Computed values

| crystal | system | functional | remark | result |
|---|---|---|---|---|
| α-cristobalite SiO<sub>2</sub>(101) with a single-silanol density of 4.9 nm⁻² | band of the rock of CH3 bonded to Si (the higher in wavenumber of 2 such; 2 modes per cell) at the reacting site after the step O-H* + SiMe2(NMe2)2 → O-SiMe2(NMe2)* + HNMe2, A<sub>cell</sub> = 1.6 nm² | DFT (PBEsol) | not checked against measurements; the product may have lower forms | surface-normal component of the infrared intensity per cell 23 km/mol |
| m-HfO<sub>2</sub>(-111) surface without adsorbates | band of the skeletal bend at N bonded to two C and two Hf (mixed with the antisymmetric Hf-N stretch of N bonded to two C and two Hf; skeletal bend at Hf bonded to N and six O; the lower in wavenumber of 2 such; one mode per cell) at the reacting site after the step SiMe3(NMe2) → SiMe3* + NMe2*, A<sub>cell</sub> = 1.3 nm² | DFT (PBEsol) | not checked against measurements; the product may have lower forms; less sure, as it couples to atoms that were held; rough, from few k-points | I<sub>IR</sub> per cell (in-plane, x + y) 110 km/mol |
| 2×1 Si(001) surface (clean except at the reaction site) | band of the wag of SiH2 bonded to two Si (one mode per cell) at the reacting site before the step SiH2* → Si* + H2(g) (bridging the two atoms of one dimer (Si and Si)), A<sub>cell</sub> = 2.4 nm² | rev-vdW-DF2 | not checked against measurements | surface-normal component of the infrared intensity per cell 0.0 km/mol |
| (0001) face of beta-Si<sub>3</sub>N<sub>4</sub> carrying 6.0 NH<sub>2</sub> sites and 6.0 NH sites per nm² | band of the bend of NH bonded to two Si (the 4th highest in wavenumber of 4 such; one mode per cell) at the reacting site after the step N-H* + Si(nPr)Cl3 → N-Si(nPr)Cl2* + HCl, A<sub>cell</sub> = 1.5 nm² | r2SCAN+rVV10 | not checked against measurements; the product may have lower forms | surface-normal component of the infrared intensity per cell 2.6 km/mol |
| clean AlAs(110) | band of the rock of CH3 bonded to C (the 2nd highest in wavenumber of 3 such; 2 modes per cell) at the reacting site after the step AsH2C(CH3)3(g) → AsHC(CH3)3* + H* (at two bonded surface atoms (bare Al and bare As)), A<sub>cell</sub> = 1.4 nm² | DFT (PBEsol) | not checked against measurements; the product may have lower forms | surface-normal component of the infrared intensity per cell 1.2 km/mol |
| H-covered Ge(001)-2×1, with its top layer of Si | band of the rock of SiH2 bonded to two Ge (2 modes per cell) at the reacting site before the step H* + H* → H2(g) (with both atoms from the first of two neighbouring top atoms that aren't dimerised (SiH-H and SiH-H); each site atom also has an outer H), A<sub>cell</sub> = 2.6 nm² | rev-vdW-DF2 | not checked against measurements | surface-normal component of the infrared intensity per cell 0.0 km/mol |
| OH-terminated α-Al<sub>2</sub>O<sub>3</sub>(0001) with 15.3 bridging OH nm⁻² | band of the O-H stretch of OH bonded to two Al (mixed with the O-H stretch of weakly hydrogen-bonded OH bonded to two Al; one mode per cell) at the reacting site after the step O-H* + SiH2Cl2 → O-SiH2Cl* + HCl, A<sub>cell</sub> = 1.4 nm² | rev-vdW-DF2 | not checked against measurements; the product may have lower forms | surface-normal component of the infrared intensity per cell 42 km/mol |